DFT results

ordered Bi2P2Te0.5S2.5 (space group P2/m, monoclinic) by DFT-r2SCAN (remark: doubtful: it includes the strain energy of another functional's geometry) → excess enthalpy over a mechanical mixture of R-3m Bi2P2Te3 and R-3m Bi2P2S3 -16.98 meV atom⁻¹